According to r²SCAN+rVV10, WF6 adsorbed on a full inhibitor layer of acetic acid (bound by AcOH + OH* → C2H3O2* + H2O; 5.4 per nm²), less one molecule per cell, on amorphous Al2O3 with 7.2 OH per nm² (1.11 nm² cell) (remark: not checked against measurements; one patch of a glass that a learned potential made; the reference layer relaxed to a lower form; the slab has a lower form) has a molecular adsorption energy (negative if bound) of -0.55 eV.